Computed values

compound; symmetry; system; theory; remark; result
aqueous cleavage of the B-N bond of B(OH)2-NHBH2 (a cluster model of boron nitride) by acid hydrolysis with H3O⁺; -; 3 added explicit waters, c(etchant) = 1 mol/L, along the associative path; DLPNO-CCSD(T)/CBS//B3LYP-D4 plus ωB97M-V/SMD solvation; "this method missed its lab check; probably too high, as the hydronium must stay beside the bond"; "G(reactant complex) − G(separated reactants) at 25 °C 34.5 kJ mol⁻¹; activation free energy from the separated reactants to the first transition state (B–O bond formation) at 25 °C 72.2 kJ mol⁻¹; free energy of intermediate 1 (adduct) at 25 °C with respect to the separated reactants 71.4 kJ mol⁻¹; free energy of the hydrogen-transfer transition state TS2 with respect to the isolated reactants at 25 °C 106.5 kJ mol⁻¹; second-intermediate free energy referenced to the free reactants (adduct, 25 °C) 72.8 kJ mol⁻¹; Gibbs free energy change from the separated reactants to the product complex at 25 °C 7.9 kJ mol⁻¹"
indium gallium zinc oxide; P2/m, No. 10; v_Zn–Al_Ga center, Ga and Zn ordered in rows, charge -1, spin 1/2, about C1 symmetry, nucleus: In with 6 O at 2.10 to 2.26 Å, 4.64 Å from the atom with the most spin; r²SCAN on HSE06 geometries; "this charge is never the stable one; the isotropic part lacks core polarization"; "isotropic hyperfine coupling constant a_iso for ¹¹⁵In -36.6 MHz; b(¹¹⁵In) (A∥ = a + 2b) 0.94 MHz"
gaseous Ba(guan)2; -; guan: N,N'-diisopropyl-2-dimethylamidoguanidinato; PBE0-D3(BJ); -; "shortest centre–ligand Ba–N bond length 2.608 Å; longest barium-nitrogen distance from centre to ligand 2.665 Å; IAO partial charge of the central Ba atom 1.82 e; Q_Bader of the central Ba 1.57 e"
the gas-phase dissociative ionization e⁻ + TaCl5(AsH3) → TaCl5 + AsH3⁺ + 2 e⁻; -; -; B2GP-PLYP-D3(BJ)//ωB97X-D3(BJ); not checked against measurements; reaction threshold energy from thermochemistry at 0 K 10.31 eV
beta-trisilicon tetranitride; P6_3/m, No. 176; B_Si–B_Si center, charge -1, spin 1/2, about Cs symmetry, nucleus: B with 4 N at 1.59 to 1.71 Å, part of the defect, 1.71 Å from the atom with the most spin; hybrid DFT (HSE06); -; "e²qQ/h for ¹¹B 0.63 MHz; EFG asymmetry parameter η 0.57; integrated spin magnetization in the atom's Voronoi volume -0.011 electrons; PAW-sphere s spin population of the atom -0.004 electrons; spin-up minus spin-down p occupation in the atom's PAW sphere -0.014 electrons"
hydroxylated α-cristobalite SiO2(101) (single silanols, 4.9 OH/nm²); -; band of the scissor of SiH2 bonded to two O (one mode per cell) at the reacting site after the step O-SiH2I* + H2O → O-SiH2(OH)* + HI (earlier: SiH2I2 binds at O-H and loses I as HI), 1.6 nm² supercell; r²SCAN+rVV10; "not checked against measurements; the product may have lower forms"; I_IR per cell (E ⊥ surface) 81 km/mol
Si(100)-(2×1), with one H on each dimer atom; -; reaction Si-H* + Ru(C6H6)(chd) → Si-Ru(chd)(C6H6·H)* (Ru(C6H6)(chd) = (benzene)(1,3-cyclohexadiene)ruthenium), 1.18 nm² cell; optB88-vdW//r²SCAN+rVV10; "r2SCAN+rVV10 missed its lab check on barriers; a higher saddle may lie on the way; a lower path may exist; an unconfirmed saddle"; "E_TS − E_IS, with the adsorbed state as initial state (IS) 0.87 eV; transition-state energy relative to the separated reactants 0.13 eV"
an extra Zn atom in amorphous Al2SiO5; -; mean over cells' lowest sites; PBEsol on r²SCAN geometries; "not checked against measurements; a learned potential made the glass"; transition level (0/2+) above E_v 2.37 eV